DFT results

According to rVV10, Zn substituting for Tl (4-fold site) in Tl4ZrS4 (space group C2/m) (1 in 12) (remark: doubtful: the k-mesh, or the interpolation on it, may be too coarse) has a total spin magnetic moment of the cell of 0.414 μB and a max. atomic spin moment m_s of 0.081 μB. At the DFT-r2SCAN level, the neutral P vacancy (V(P)) in K2CuP (space group Cmcm) (32-atom cell) shows a total spin magnetic moment of the cell of 0.934 μB and a max. atomic spin moment m_s of 0.040 μB. At the PBEsol+D3 level, the neutral Cl vacancy (V(Cl)) in matlockite-type BiOCl (24-atom cell) (remark: doubtful: the moment doesn't fit the electron count, so bands are partly filled on this k-mesh) shows a total spin magnetic moment of the cell of 0.830 μB and a max. atomic spin moment m_s of 0.038 μB. At the B3LYP level, Cr substituting for Bi (next to 3 Bi) in Bi3Te2S (space group P-3m1) (1 in 18) (remark: doubtful: the moment doesn't fit the electron count, so bands are partly filled on this k-mesh) shows a total spin magnetic moment of the cell of 3.5 μB and a max. atomic spin moment m_s of 3.851 μB. At the PBEsol+D3(BJ) level, Sn on the Hg site (Sn(Hg)) in stannite Cu2HgSiTe4 (space group I-42m) (1 in 4) (remark: doubtful) shows a total spin magnetic moment of the cell of 0.002 μB. At the EV93 level, Ta substituting for Sn in Cu2ZnSnS4 (space group I-42m) (1 in 4) (remark: doubtful: the moment doesn't fit the electron count, so bands are partly filled on this k-mesh) shows a total spin magnetic moment of the cell of 0.680 μB and a max. atomic spin moment m_s of 0.498 μB. At the r2SCAN+D3(BJ)-ATM level, a neutral I interstitial in Cs2ThBr5I (space group I4mm) (36-atom cell) shows a total spin magnetic moment of the cell of 1 μB and a max. atomic spin moment m_s of 0.605 μB. According to DFT-r2SCAN, N on the O site (N(O)) (next to 1 H and 1 Se) in KHSeO3 (space group P-1) (1 in 12) has a total spin magnetic moment of the cell of 1 μB and a max. atomic spin moment m_s of 0.596 μB. At the DFT-PBEsol level, O substituting for F in CsInF3 (space group R-3) (1 in 18) (remark: doubtful) shows a total spin magnetic moment of the cell of 0.125 μB and a max. atomic spin moment m_s of 0.023 μB. According to DFT (LDA), Pd on the In site (Pd(In)) in thortveitite-type In2Si2O7 (1 in 6) has a total spin magnetic moment of the cell of 1 μB and a max. atomic spin moment m_s of 0.588 μB. At the DFT-r2SCAN level, Ga on the Zn site (Ga(Zn)) in ZnBF5 (space group C2/c) (1 in 4) shows a total spin magnetic moment of the cell of 1 μB and a max. atomic spin moment m_s of 0.292 μB. At the r2SCAN+rVV10 level, Se on the P site (Se(P)) (next to 1 Al and 3 In) in ordered In0.25Al0.75P0.5As0.5 (space group P3m1) (1 in 18) (remark: doubtful) shows a total spin magnetic moment of the cell of 0.317 μB and a max. atomic spin moment m_s of 0.005 μB. According to BLYP, Bi on the Sr site (Bi(Sr)) in Sr2AsI (space group R-3m) (1 in 14) has a total spin magnetic moment of the cell of 0.998 μB and a max. atomic spin moment m_s of 0.198 μB. At the DFT-PBEsol level, Pt on the Ag site (Pt(Ag)) (site 4 of 4) in Ag4HgGe2S7 (space group Cc) (1 in 8) (remark: doubtful) shows a total spin magnetic moment of the cell of 0.332 μB and a max. atomic spin moment m_s of 0.114 μB. According to DFT-PBEsol, Si on the Al site (Si(Al)) in MnCu2Al Heusler alloy (space group Fm-3m) (25% Si) has a total spin magnetic moment of the cell of 13.88 μB and a max. atomic spin moment m_s of 3.416 μB. At the DFT-r2SCAN level, the neutral N vacancy (V(N)) (site 1 of 4) in ordered Ga0.5Al2.5N2P (space group P3m1) (36-atom cell) (remark: doubtful) shows a total spin magnetic moment of the cell of 0.391 μB and a max. atomic spin moment m_s of 0.018 μB.